Simulation summary

| Formula | Space group | System | Method | Remark | Result |
|---|---|---|---|---|---|
| Ag | Fm-3m | H migration by the interstitial mechanism, no tunneling, under 1 bar of H2, as if the solution stayed dilute and no compound formed | r2SCAN+rVV10 + harmonic transition-state theory on rescaled r2SCAN geometries and vibrations | the same calculation in r2SCAN missed its lab check on activation energies | common logarithm of the permeability coefficient in atoms per metre per second at 100 °C 8.0; common logarithm of the permeability coefficient in atoms per metre per second at 400 °C 13.1; common logarithm of the permeability coefficient in atoms per metre per second at 800 °C 15.5 |
| IrAl | Pm-3m, no. 221 | interstitial O diffusion, P_O2 = 1 bar, hypothetical dilute solution with compound formation suppressed | RPBE + harmonic transition-state theory on rescaled r2SCAN geometries and vibrations | not checked against measurements; the real crystal is probably full of vacancies, unlike this ideal one | common logarithm of the permeability coefficient in atoms per metre per second at 100 °C -1.1; common logarithm of the permeability coefficient in atoms per metre per second at 400 °C 7.3; common logarithm of the permeability coefficient in atoms per metre per second at 800 °C 11.2 |
| TiAl | P4/mmm | S migration by the interstitial mechanism, in the fastest direction, along [001], under 1 bar of S2, as if the solution stayed dilute and no compound formed | r2SCAN+rVV10 + harmonic transition-state theory on rescaled r2SCAN geometries and vibrations | not checked against measurements; run without spin, though r2SCAN would give the crystal moments | common logarithm of the permeability coefficient in atoms per metre per second at 400 °C 5.4; common logarithm of the permeability coefficient in atoms per metre per second at 800 °C 10.1 |
| RuSi | Pm-3m, no. 221 | interstitial S diffusion, P_S2 = 1 bar, hypothetical dilute solution with compound formation suppressed | r2SCAN + harmonic transition-state theory | not checked against measurements; the small cell strains the interstitial, raising its energy; the small cell strains the saddle, raising its energy | common logarithm of the permeability coefficient in atoms per metre per second at 100 °C -80.1; common logarithm of the permeability coefficient in atoms per metre per second at 400 °C -36.6; common logarithm of the permeability coefficient in atoms per metre per second at 800 °C -16.4 |
| Ru | P63/mmc | B migration by the interstitial mechanism, in the fastest direction, along [001], under 1 bar each of B2H6 and H2, as if the solution stayed dilute and no compound formed | r2SCAN+rVV10 + harmonic transition-state theory on rescaled r2SCAN geometries and vibrations | the same calculation in r2SCAN missed its lab check on diffusivities | common logarithm of the permeability coefficient in atoms per metre per second at 100 °C -7.9 |
| Os | P63/mmc | H migration by the interstitial mechanism, no tunneling, in the fastest direction, along [001], under 1 bar of H2, as if the solution stayed dilute and no compound formed | PBEsol + harmonic transition-state theory on rescaled r2SCAN geometries and vibrations | the same calculation in r2SCAN missed its lab check on activation energies | common logarithm of the permeability coefficient in atoms per metre per second at 100 °C 1.7; common logarithm of the permeability coefficient in atoms per metre per second at 400 °C 9.5; common logarithm of the permeability coefficient in atoms per metre per second at 800 °C 13.1 |
| CuAl2 | I4/mcm | F migration by the interstitial mechanism, in the fastest direction, along [001], under 1 bar each of HF and H2, as if the solution stayed dilute and no compound formed | r2SCAN + harmonic transition-state theory | not checked against measurements; beyond the dilute limit, so only a formal value | common logarithm of the permeability coefficient in atoms per metre per second at 100 °C 19.5; common logarithm of the permeability coefficient in atoms per metre per second at 400 °C 18.7 |
| IrO2 | P42/mnm | F migration by the interstitial mechanism, in the fastest direction, along [001], under 1 bar of F2, as if the solution stayed dilute and no compound formed | r2SCAN+rVV10 + harmonic transition-state theory on rescaled r2SCAN geometries and vibrations | not checked against measurements | common logarithm of the permeability coefficient in atoms per metre per second at 100 °C -9.7; common logarithm of the permeability coefficient in atoms per metre per second at 400 °C 2.8; common logarithm of the permeability coefficient in atoms per metre per second at 800 °C 8.7 |